[r2SCAN meta-GGA] non-crystalline Ga-Zn oxide of metal composition Ga:Zn = 5:1, O atom (bonded to 1 Ga and 2 Zn; 3.92 Å from the defect) at an O vacancy (charge +2; the missing O was bonded to 2 Ga and 1 Zn; nearest metals Ga at 2.0 Å, Ga at 2.1 Å, Zn at 2.5 Å, Ga at 3.6 Å and Zn at 3.7 Å) (remark: not checked against measurements; a learned potential made the glass; without the cell's charged background, about 0.2 eV higher per unit of positive charge; with the core hole its sign may differ): O 1s binding energy shift without final-state effects, relative to the O average in the defect-free film = -0.36 eV, O 1s binding energy shift without final-state effects, relative to the same atom in the absence of the defect = 0.04 eV
[LAK on r²SCAN geometries] non-crystalline Ga-Zn oxide of metal composition Ga:Zn = 2:1, O atom (bonded to 2 Ga and 1 Zn; 3.03 Å from the defect) at interstitial H (charge -1; as H on metal; nearest metals Ga at 1.5 Å, Zn at 2.2 Å, Ga at 2.7 Å, Ga at 3.2 Å and Zn at 3.7 Å) (remark: such values missed their lab check; a learned potential made the glass; usually not the lowest form at this charge): ¹⁷O C_Q = 3.58 MHz
[r²SCAN + Landauer transport] Mg-decorated Σ3(111)/[1-10] coherent twin GB in fcc-Cu, on Cu sites, solute coverage 1.51 atoms/nm² (remark: this method missed its lab check on pure metals' clean boundaries; the solute hardly binds there; the solute's site lies off the boundary plane; may not be converged): additional specific resistance due to the solute = 0.006 fΩ m², Sharvin-corrected specific resistance = 0.0311 fΩ m², mean electron reflectivity = 3.35 %, ballistic Landauer conductance per unit area = 1.078 ×10¹⁵ S/m²
[LAK on r²SCAN geometries] amorphous 4:2:3 indium-gallium-zinc oxide, O atom (bonded to 2 In and 2 Zn; 3.54 Å from the defect) at an O vacancy (charge +2; the missing O was bonded to 1 In, 1 Ga and 1 Zn; nearest metals In at 2.3 Å, Zn at 2.7 Å, Zn at 2.7 Å, Ga at 3.2 Å and Ga at 3.4 Å) (remark: such values missed their lab check; a learned potential made the glass; includes a lasting rearrangement of the glass): ¹⁷O C_Q = -3.29 MHz
[rev-vdW-DF2 with spin-orbit coupling] ZrSSe-on-GaSe heterobilayer in the AbbA BcA stacking, ZrSSe planes Se-Zr-S bottom to top, site order bottom to top, uppercase = anion, coherently strained layers (remark: not checked against measurements): vacuum-aligned VBM (upper-side vacuum as zero, at 0.14 of the Γ-to-K path) = -5.878 eV, layer 1 character of the valence-band maximum (bottom layer = 1) = 80 %, layer 2 character of the valence-band maximum (bottom layer = 1) = 20 %, M-point conduction-band minimum (CBM) measured from the upper-surface vacuum level = -5.308 eV, share of the CBM partial charge density in layer 1 from the bottom = 0.00 %, share of the CBM partial charge density in layer 2 from the bottom = 100 %
[G0W0@ωB97X-D3(BJ)//ωB97X-D3(BJ)] gaseous WCl2Br2, name: dibromodichlorotungsten (remark: not checked against measurements): IE of occupied level 13, numbered from the top with degenerate levels merged = 14.0 eV, IE of occupied level 14, numbered from the top with degenerate levels merged = 14.4 eV, IE of occupied level 15, numbered from the top with degenerate levels merged = 24.3 eV, IE of occupied level 16, numbered from the top with degenerate levels merged = 25.2 eV
[PBEsol ΔSCF on r²SCAN geometries] 4H-carborundum, complex of a Sc-on-Si substitution and an O interstitial, 4H polytype, charge -3, on the Si site with 4 C at 1.88 to 1.89 Å, atom: C with 3 Si at 1.79 to 1.86 Å and 1 Sc at 2.17 Å, 2.2 Å from the defect (remark: such values missed their lab check): C 1s BE shift referenced to the same crystallographic site in the pristine host = -2.45 eV, C 1s core-level shift with respect to the site-averaged pristine bulk value = -2.47 eV
[HISS] alpha-quartz silicon(IV) oxide, complex of a C-on-Si substitution and a missing O atom, total magnetic moment 0 μB for q = -2 and 1 μB for q = -3, metastable configuration at q = -2 (remark: it has rearranged away from the named sites; an unsure charge correction; one vibration describes it poorly; such barriers missed their lab check, and real ones can be far lower): electron capture barrier E_b (classical, CCD, initial charge state q = -2) = 1.45 eV
[r²SCAN on HSE06 geometries] monoclinic hafnium(IV) oxide (space group P2₁/c, monoclinic), complex of a W-on-Hf substitution and an Y-on-Hf substitution, charge -1, spin 1, about C1 symmetry, nucleus: Hf with 7 O at 2.04 to 2.24 Å, 3.4 Å from the atom with the most spin (remark: hardly checked against measurements for such a metal; the isotropic part lacks core polarization): isotropic hyperfine coupling constant of ¹⁷⁷Hf = 8.17 MHz, dipolar ¹⁷⁷Hf hyperfine coupling constant T (A∥ = a_iso + 2T) = 0.23 MHz
[RPBE//rev-vdW-DF2] decomposition of surface-bound CH₃CH₂I to surface-bound C₂H₅ and I on Ru(0001) with 9.8 coadsorbed CO per nm², in-plane cell area 1.02 nm²: reverse activation barrier from the separately adsorbed products = 0.99 eV, difference in gas-referenced transition-state energy between the covered and clean surfaces (covered − clean) = 1.60 eV
[HSE06 ΔSCF on r²SCAN geometries] amorphous 5:1:3 indium-gallium-zinc oxide, In atom (neighbours O at 2.10, 2.13, 2.13, 2.18, 2.27 and 2.31 Å; nearest metal Zn at 3.13 Å), defect-free, melt-quenched sample 5 (remark: not checked against measurements; a learned potential made the glass): XPS chemical shift ΔE_b of the In 3d level relative to its mean in the defect-free film = -0.39 eV
[ωB97M-V//r²SCAN+rVV10] H-covered AlN(0001)-2×2 with N adatoms, reaction H(g) + H* → H2(g) (abstraction by a radical) at a surface N adatom, 1.00 nm² cell (remark: r2SCAN+rVV10 missed its lab check on barriers): TS energy vs. separated reactants = 0.75 eV, backward barrier from the adsorbed products = 0.17 eV